Calculated properties

Formula & System & Functional & Remark & Result \\
\hline
otherwise H-covered Ge(001)-2×1 & reaction B(CH3)3(g) → B(CH3)2* + CH3* (dissociative adsorption) at the two atoms of one dimer (bare Ge and bare Ge), 2.56 nm² cell & transition-state theory on RPBE//r2SCAN+rVV10 & r2SCAN+rVV10 missed its lab check on barriers & log10 of the reaction rate per free site in s⁻¹ from the gas at 1 Torr and 300 °C -9.3; log10 of the reaction rate per free site in s⁻¹ from the gas at 1 Torr and 400 °C -7.9; log10 of the reaction rate per free site in s⁻¹ from the gas at 1 Torr and 500 °C -6.9 \\
clean 2×1 Si(001) with all top-layer sites occupied by germanium & reaction GeH4(g) → GeH3* + H* (dissociative adsorption) at the two atoms of one dimer (bare Ge and bare Ge), 2.36 nm² cell & transition-state theory on rev-vdW-DF2//r2SCAN+rVV10 & r2SCAN+rVV10 missed its lab check on barriers & log10 of the reaction rate per free site in s⁻¹ from the gas at 1 Torr and 400 °C 0.1; log10 of the reaction rate per free site in s⁻¹ from the gas at 1 Torr and 600 °C 0.8; log10 of the reaction rate per free site in s⁻¹ from the gas at 1 Torr and 800 °C 1.3; log10 of the reaction rate per free site in s⁻¹ from the gas at 1 Torr and 1000 °C 1.7; log10 of the rate coefficient in s⁻¹ for crossing the barrier out of the adsorbed state at 400 °C 7.2; log10 of the rate coefficient in s⁻¹ for crossing the barrier out of the adsorbed state at 600 °C 8.3 \\
otherwise H-covered Si(001)-2×1 with unrebonded SB steps & reaction Si3H8(g) → Si2H5* + SiH3* (dissociative adsorption) at two neighbouring atoms of a step's edge (bare Si and bare Si), 4.73 nm² cell & transition-state theory on HSE06-D3(BJ)//r2SCAN+rVV10 & r2SCAN+rVV10 missed its lab check on barriers; a spin crossing wasn't calculated & log10 of the reaction rate per free site in s⁻¹ from the gas at 1 Torr and 400 °C 0.9; log10 of the reaction rate per free site in s⁻¹ from the gas at 1 Torr and 600 °C 0.8; log10 of the reaction rate per free site in s⁻¹ from the gas at 1 Torr and 800 °C 0.8; log10 of the reaction rate per free site in s⁻¹ from the gas at 1 Torr and 1000 °C 0.9; log10 of the rate coefficient in s⁻¹ for crossing the barrier out of the adsorbed state at 400 °C 7.3; log10 of the rate coefficient in s⁻¹ for crossing the barrier out of the adsorbed state at 600 °C 8.4 \\
α-cristobalite SiO2(101) with an F coverage of 4.9 nm⁻² & ligand transfer F* + AlCl3 → Cl* + AlFCl2, which hands Cl to a top Si atom (originally bonded to 3 O and 1 F), 1.63 nm² cell & transition-state theory on rev-vdW-DF2//r2SCAN+rVV10 & r2SCAN+rVV10 missed its lab check on barriers; a higher saddle may lie on the way; the products lie above the transition state & log10 of the reaction rate per free site (s⁻¹) from the gas at 1 Torr and 150 °C -3.3; log10 of the reaction rate per free site (s⁻¹) from the gas at 1 Torr and 250 °C -2.6; log10 of the reaction rate per free site (s⁻¹) from the gas at 1 Torr and 350 °C -2.0; log10 of the unimolecular rate constant in s⁻¹ at 150 °C, adsorbed state to transition state 2.4; log10 of the unimolecular rate constant in s⁻¹ at 250 °C, adsorbed state to transition state 4.3; log10 of the unimolecular rate constant in s⁻¹ at 350 °C, adsorbed state to transition state 5.5 \\
bare Cu(100) & etch step SF6(g) → 2 F (each on 2 Cu) + SF4 (on 1 Cu), where the SF4 is held only through its F, with no bond from its S to the surface (SF6 breaking its S-F bond), 1.01 nm² cell & transition-state theory on r2SCAN+rVV10 & not checked against measurements; a structure isn't fully relaxed & log10 of the reaction rate per free site (s⁻¹) from the gas at 1 Torr and 25 °C 3.2; log10 of the reaction rate per free site (s⁻¹) from the gas at 1 Torr and 250 °C 3.7; log10 of the reaction rate per free site (s⁻¹) from the gas at 1 Torr and 600 °C 4.2; log10 of the unimolecular rate constant in s⁻¹ at 25 °C, adsorbed state to transition state 9.5; log10 of the unimolecular rate constant in s⁻¹ at 250 °C, adsorbed state to transition state 11.5 \\
adsorbate-free Pd(111) & etch step CH3F(g) → CH3 (on 1 Pd) + F (on 3 Pd) (CH3F breaking its C-F bond), 1.05 nm² cell & transition-state theory on RPBE//r2SCAN+rVV10 & not checked against measurements; its electronic state is in doubt & log10 of the reaction rate per free site (s⁻¹) from the gas at 1 Torr and 25 °C -31.5; log10 of the reaction rate per free site (s⁻¹) from the gas at 1 Torr and 250 °C -16.5; log10 of the reaction rate per free site (s⁻¹) from the gas at 1 Torr and 600 °C -8.2 \\
bare α-Al2O3(0001) & etch step CCl4(g) → CCl3 (near the surface, with no covalent bond to it) + Cl (on 1 Al), where the CCl3 is held as a cation (CCl4 breaking its C-Cl bond), 1.37 nm² cell & transition-state theory on rev-vdW-DF2//r2SCAN+rVV10 & not checked against measurements & log10 of the reaction rate per free site (s⁻¹) from the gas at 1 Torr and 250 °C 3.4; log10 of the reaction rate per free site (s⁻¹) from the gas at 1 Torr and 600 °C 2.9; log10 of the unimolecular rate constant in s⁻¹ at 25 °C, adsorbed state to transition state 6.4; log10 of the unimolecular rate constant in s⁻¹ at 250 °C, adsorbed state to transition state 9.1; log10 of the unimolecular rate constant in s⁻¹ at 600 °C, adsorbed state to transition state 10.4 \\
clean m-HfO2(-111) & etch step CH2F2(g) → CH2F (on 1 Hf and 1 O) + F (on 1 Hf) (CH2F2 breaking its C-F bond), 1.31 nm² cell & transition-state theory on RPBE//r2SCAN+rVV10 & not checked against measurements & log10 of the reaction rate per free site (s⁻¹) from the gas at 1 Torr and 25 °C -19.9; log10 of the reaction rate per free site (s⁻¹) from the gas at 1 Torr and 250 °C -10.8; log10 of the reaction rate per free site (s⁻¹) from the gas at 1 Torr and 600 °C -5.8 \\
clean GaAs(001)-β2(2×4) & reaction HCl(g) → Cl* + H* (dissociative adsorption) at the two atoms of one dimer (bare As and bare As), the dimer is a top one, 2.55 nm² cell & transition-state theory on HSE06-D3(BJ)//r2SCAN+rVV10 & r2SCAN+rVV10 missed its lab check on barriers; the saddle may be that of another motion & log10 of the reaction rate per free site in s⁻¹ from the gas at 1 Torr and 400 °C -2.2; log10 of the reaction rate per free site in s⁻¹ from the gas at 1 Torr and 550 °C -1.3; log10 of the reaction rate per free site in s⁻¹ from the gas at 1 Torr and 700 °C -0.6; log10 k (s⁻¹) for barrier crossing starting from an intermediate, 400 °C -2.9; log10 k (s⁻¹) for barrier crossing starting from an intermediate, 550 °C 0.0; log10 k (s⁻¹) for barrier crossing starting from an intermediate, 700 °C 2.0 \\
GaN(10-10) with adsorbed NH2 (one per top Ga) and H (one per top N) & reaction N-GaMe2* + NH3 → N-GaMe(NH2)* + CH4 (co-reactant's ligand exchange; following N-H* + GaMe3 → N-GaMe2* + CH4; the grafted Ga is bonded to one N and one NH2 of the surface), 0.99 nm² cell & transition-state theory on r2SCAN+rVV10 & this method missed its lab check on barriers & log10 of the reaction rate per free site in s⁻¹ from the gas at 1 Torr and 100 °C -17.0; log10 of the reaction rate per free site in s⁻¹ from the gas at 1 Torr and 200 °C -12.6; log10 of the reaction rate per free site in s⁻¹ from the gas at 1 Torr and 300 °C -9.7; log10 of the reaction rate per free site in s⁻¹ from the gas at 1 Torr and 400 °C -7.7; log10 of the rate coefficient in s⁻¹ for crossing the barrier out of the adsorbed state at 100 °C -12.6; log10 of the rate coefficient in s⁻¹ for crossing the barrier out of the adsorbed state at 200 °C -7.1 \\
amorphous Si3N4 with surface concentrations [F] = 4.3 nm⁻² and [NH] = 4.3 nm⁻² & etch step (*N)2SiF2 + HCl(g) → (*N)SiClF2 + *NH (HCl breaking the Si-N back bond; once the site has reacted with 1 HF), at the Si that starts bonded to F at 1.58, F at 1.58, N at 1.72 and N at 1.74 Å, whose 1.72 Å bond breaks, 1.16 nm² cell & transition-state theory on rev-vdW-DF2//r2SCAN+rVV10 & r2SCAN+rVV10 missed its lab check on barriers; its edge-sharing tetrahedra may be unusually reactive; one patch of a glass that a learned potential made; one site of one small amorphous model; the surface is metastable, as it has a lower form & log10 of the reaction rate per free site in s⁻¹ from the gas phase at 1 Torr and 25 °C -11.0; log10 of the reaction rate per free site in s⁻¹ from the gas phase at 1 Torr and 250 °C -5.3; log10 of the reaction rate per free site in s⁻¹ from the gas phase at 1 Torr and 600 °C -2.3; common logarithm of the rate coefficient in s⁻¹ for crossing the barrier from the adsorbed state at 25 °C -6.1; common logarithm of the rate coefficient in s⁻¹ for crossing the barrier from the adsorbed state at 250 °C 1.6; common logarithm of the rate coefficient in s⁻¹ for crossing the barrier from the adsorbed state at 600 °C 5.6 \\
monolayer MoS2, with one top S in 16 missing & etch step CHF3(g) → CHF2 (on 1 S) + F (on 2 Mo) (CHF3 breaking its C-F bond), 1.40 nm² cell & transition-state theory on r2SCAN+rVV10 & not checked against measurements & log10 of the reaction rate per free site (s⁻¹) from the gas at 1 Torr and 25 °C -19.4; log10 of the reaction rate per free site (s⁻¹) from the gas at 1 Torr and 250 °C -9.9; log10 of the reaction rate per free site (s⁻¹) from the gas at 1 Torr and 600 °C -4.6; log10 of the unimolecular rate constant in s⁻¹ at 25 °C, adsorbed state to transition state -12.8; log10 of the unimolecular rate constant in s⁻¹ at 250 °C, adsorbed state to transition state -2.0 \\
otherwise H-terminated 4H-SiC(000-1) with bilayer steps & reaction SiH4(g) → SiH3* + H* (dissociative adsorption; SiH3 goes to the C atom and H to the Si atom) at an atom of a step's edge and a top atom bonded to it (bare Si and bare C), 2.62 nm² cell & transition-state theory on r2SCAN+rVV10 & this method missed its lab check on barriers & log10 of the reaction rate per free site in s⁻¹ from the gas at 1 Torr and 1100 °C 2.9; log10 of the reaction rate per free site in s⁻¹ from the gas at 1 Torr and 1350 °C 2.9; log10 of the reaction rate per free site in s⁻¹ from the gas at 1 Torr and 1600 °C 3.0 \\